In8P5Sb3 (space group P1), Se substituting for Sb (site 1 of 3), 1 in 6
functional: PBEsol
remark: doubtful: it relaxed to a cell whose proportions differ from the given one's by over 8%
substitution energy: -0.5 eV